- MgPd2Pr (space group Fm-3m): r2SCAN (remark: 4f moments left out) net magnetization 0.00 μB/atom
- KSCN (space group Ima2): PBEsol net magnetization 0.00 μB/atom
- Y$_{4}$N$_{2}$S$_{3}$ (space group R$\bar{3}$m): r2SCAN net magnetization 0.00 μB/atom
- BaPTe$_{3}$ (space group P2$_{1}$/c): r2SCAN+rVV10 net magnetization 0.00 μB/atom
- CsGaSiTe$_{4}$ (space group I$\bar{4}$): r2SCAN net magnetization 0.00 μB/atom
- SrGa2SnO6 (space group C2/m): HSE06 net magnetization 0.00 μB/atom
- Li2PdH3 (space group Cmcm): r2SCAN net magnetization 0.00 μB/atom
- Tb$_{2}$MgPd (space group Fm$\bar{3}$m): r2SCAN (remark: 4f moments left out) net magnetization 0.00 μB/atom